Calculated properties

A Li_Re[0] center in LiNbO3-type LiReO3 (40-atom cell, from the pure elements) was studied in DFT (PBEsol), where its E_form equals -1.95 eV. Within r2SCAN+SOC, C3 Nb1 Si2 [Imm2] is found to have a volume per atom of 11.6 Å³/atom. An Al_C center (site 1 of 2) in C3 N6 Y2 [C2/m] (1 in 9) was studied in HSE06 hybrid DFT (remark: doubtful: the cells may differ in a second way, such as a distortion that only some of them made, so their differences needn't come from the stated change), where its average distance from the impurity site to the 2 nearest atoms equals 1.802 Å. Within BEEF-vdW, Pd1 V1 [P4/nmm] (remark: doubtful) is found to have a mean magnitude of the group velocity on the Fermi surface of 2.504 10⁵ m/s.